Simulation summary

| crystal | space group | case | functional | remark | result | observed |
|---|---|---|---|---|---|---|
| GaAl3N4 | C2/m | -2% biaxial strain in the (001) plane | r2SCAN meta-GGA | - | d_max from N to its first coordination shell 2.097 Å; εzz (z normal to the (001) plane) 1.261 % | - |
| Al₄CN₂O | I4̄2m | at 12 GPa | GGA-PBEsol | - | computed minimum direct band gap 2.393 eV | - |
| sodium lanthanum bismuth selenide Na₂LaBiSe₄ | P2/m | - | GGA-PBEsol | - | average volume per atom 27 Å^3/atom | - |
| yttrium germanide Y₃Ge₂ | R3̄m | - | r2SCAN+rVV10 | - | formation energy -0.6 eV/atom | - |
| Rh2FeSb | I4/mmm | - | HISS | - | average DOS within approximately ±0.2 eV of the Fermi level 0.221 states/eV per atom; spin polarization near EF 4.89 %; largest local magnetic moment (spin contribution) 3.434 μ_B | - |
| intermetallic AuAg₃ | Pmm2 | - | GGA-PBEsol | - | bulk resistivity at room temperature 3 μΩ cm | - |
| strontium gallium nitride SrGaN | P4/nmm | ε_[100] = -3%, uniaxial | HSE06 hybrid DFT | - | min. optical phonon freq. at Γ (imag. as negative) 58.45 cm^-1 | - |
| intermetallic Ta₃Co₂In₃ | P6̄2m | - | GGA-PBEsol | - | vt (polycrystal) 2.466 km/s; θD from the mean sound velocity 321.1 K | - |
| Al₄SiGe₃O₁₄ | R3̄m | - | GGA-PBEsol | - | θD from the mean sound velocity 594.0 K | - |
| Re₃Se₄Te₂ | P3̄m1 | - | rVV10 | doubtful | spin polarization near EF 63.67 %; largest local magnetic moment (spin contribution) 0.764 μ_B | - |
| TiAuZnGa | Pmmm | - | GGA-PBEsol | without LO-TO splitting | highest phonon wavenumber at q = 0 (without LO–TO splitting) 268 cm^-1 | - |
| hafnium boride Hf₃B₄ | Immm | - | PET-OMAD-S (machine-learned potential) | - | formation energy -0.9 eV/atom | - |
| potassium lithium oxide KLiO | Cmce | sheared by +2.25% between the [100] and [010] axes | r2SCAN+D3(BJ) | - | computed Eg 3.5 eV | - |
| Al3PAsSb | C222 | -1% uniaxial strain along [010] | GW (G0W0@r2SCAN) | - | computed minimum direct band gap 1.800 eV | - |
| intermetallic Mo₄VRu | P4/mmm | - | SevenNet-0 (machine-learned potential) | - | average volume per atom 15 Å^3/atom | - |
| magnesium mercury zinc selenide MgHg₂Zn₂Se₅ | Imm2 | - | HSE06 hybrid DFT | - | computed minimum direct band gap 1.104 eV | - |
| barium lanthanum bismuth oxide Ba₂LaBiO₆ | R3̄ | - | HSE06 hybrid DFT | - | computed minimum direct band gap 3.816 eV | Ba2LaBiO6 (monoclinic double perovskite, C2/m): optical gap 1.77 eV (powder, diffuse reflectance) |
| intermetallic ZrFe₄Pd | F4̄3m | - | vdW-DF-cx | - | average DOS within approximately ±0.2 eV of the Fermi level 0.986 states/eV per atom; spin polarization near EF -33.54 %; largest local magnetic moment (spin contribution) 2.160 μ_B | - |
| strontium zinc cadmium arsenide Sr₄ZnCdAs₄ | Cm | fixed Ca₄ZnCdAs₄ cell | GGA-PBEsol | without LO-TO splitting | highest phonon wavenumber at q = 0 (without LO–TO splitting) 235 cm^-1 | - |
| molybdenum tantalum niobium carbide MoTaNb₂C₂ | P3m1 | - | GGA-PBEsol | - | bulk modulus B0 255 GPa | - |
| potassium copper hydride KCuH₂ | C2/m | - | HSE06 hybrid DFT | - | average volume per atom 16 Å^3/atom | - |
| tin cadmium telluride SnCdTe₂ | P3m1 | - | HSEsol | - | computed minimum direct band gap 0.377 eV | - |
| zinc silicide Zn₄Si | Im3̄m | - | GGA-PBEsol | without LO-TO splitting | highest phonon wavenumber at q = 0 (without LO–TO splitting) 378 cm^-1 | - |
| intermetallic CrRh₂Sn | I4/mmm | - | optB86b-vdW | - | net spin moment 0.0 μB per atom | - |
| InAl₃P₂As₂ | R3m | at 4 GPa | AM05 | - | average volume per atom 22 Å^3/atom | - |
| magnesium copper telluride MgCuTe₂ | Amm2 | fixed MgAgTe₂ cell | DFT-LDA | - | average DOS within approximately ±0.2 eV of the Fermi level 0.474 states/eV per atom; mean Fermi velocity ⟨vF⟩ 4.659 10⁵ m/s | - |
| InGa₆As₅Sb₂ | Imm2 | ε_biax = -2% in the (001) plane | HSE06 hybrid DFT | - | computed minimum direct band gap 0.580 eV | - |
| yttrium gold aluminum silicide Y₃AuAl₃Si₂ | P6̄2m | - | GGA-PBEsol | - | bulk modulus B0 96 GPa | - |
| PbAsO₂I | Cmcm | - | vdW-DF3-opt1 | - | electron band mass 0.27 m₀ | - |
| intermetallic VCu | Cmmm | fixed VIr cell | LAK | - | average DOS within approximately ±0.2 eV of the Fermi level 1.302 states/eV per atom; mean Fermi velocity ⟨vF⟩ 1.818 10⁵ m/s | - |
| intermetallic VRu₂ | Immm | ε_biax = -1.6% in the (100) plane | r2SCAN meta-GGA | - | average DOS within approximately ±0.2 eV of the Fermi level 1.300 states/eV per atom; mean Fermi velocity ⟨vF⟩ 3.519 10⁵ m/s; E_strain 9.515 meV/atom; average in-plane stress (tensile positive) -7.089 GPa | - |
| Sn5Si7 | Cm | - | PET-OMAD-S (machine-learned potential) | without LO-TO splitting | highest phonon wavenumber at q = 0 (without LO–TO splitting) 460 cm^-1 | - |